Calculated properties

the gas-phase reaction BMe2(NCO) → BMe2 + NCO was studied in PBE0-D3(BJ), where its initial-state B-N bond length for the ligand that is lost equals 1.431 Å, its overall Wiberg-Mayer bond order between the leaving ligand and the rest of the complex equals 1.09, its relaxed force constant (1/compliance constant) of the scissile bond equals 458 N/m, its net Bader charge on the leaving group in the reactant equals -0.81 e and its electronic dissociation energy with fragments kept at their geometries in the reactant equals 584 kJ mol⁻¹.
the gas-phase reaction BCl2(NMe2) → BCl2 + NMe2 was studied in PBE0-D3(BJ), where its initial-state B-N bond length for the ligand that is lost equals 1.387 Å, its overall Wiberg-Mayer bond order between the leaving ligand and the rest of the complex equals 1.31, its relaxed force constant (1/compliance constant) of the scissile bond equals 671 N/m, its net Bader charge on the leaving group in the reactant equals -0.67 e and its electronic dissociation energy with fragments kept at their geometries in the reactant equals 535 kJ mol⁻¹.